DFT results

We ran HSE06 on CaAu₂GeS₄ (I222, #23) and found that its theoretical VBM–CBM gap is 2.03 eV.